Simulation summary

crystal & symmetry & case & method & remark & result \\
\hline
monoclinic hafnium oxide & - & iridium in an interstitial position, net spin 1 μB at charge 0 and 0 μB at charge -1, in a metastable form at charge 0 & HSE06 & one charge is never the lowest (negative U); the host also self-traps holes; from an extrapolated curve; such barriers missed their lab check, and real ones can be far lower & classical barrier for hole capture at charge state -1 (configuration-coordinate diagram) 1.90 eV \\
wurtzite GaN & P63mc & Pd on Ga's site, net spin 2 μB at charge +1 and 3 μB at charge 0 & HSE06 & from an extrapolated curve; such barriers missed their lab check, and real ones can be far lower & classical barrier for hole capture at charge state 0 (configuration-coordinate diagram) 0.01 eV \\
β-silicon nitride & - & selenium replacing nitrogen, on the N site with 3 Si neighbours at a mean 1.73 Å, net spin 0 μB at charge +1 and 1 μB at charge 0, in a metastable form at charge +1 & DD-r2SCAN & one charge is never the lowest (negative U); one vibration describes it poorly; from an extrapolated curve; such barriers missed their lab check, and real ones can be far lower & classical thermal barrier for electron capture from the 1D configuration-coordinate model, starting charge state +1 0.02 eV; electron capture barrier from Marcus theory (initial charge state +1) 0.00 eV; nonradiative hole capture barrier in the Marcus approximation, charge state 0 before capture 0.44 eV \\
α-quartz silica & - & nitrogen in an interstitial position, net spin 0 μB at charge +1 and 1 μB at charge 0 & r2SCAN & such barriers missed their lab check, and real ones can be far lower & classical barrier for hole capture at charge state 0 (configuration-coordinate diagram) 0.01 eV; nonradiative hole capture barrier in the Marcus approximation, charge state 0 before capture 0.00 eV \\
4H-silicon carbide & - & nickel replacing silicon, on the hexagonal site of Si, net spin 3 μB at charge -1 and 2 μB at charge -2 & r2SCAN & such barriers missed their lab check, and real ones can be far lower & classical thermal barrier for electron capture from the 1D configuration-coordinate model, starting charge state -1 0.05 eV; electron capture barrier from Marcus theory (initial charge state -1) 0.05 eV \\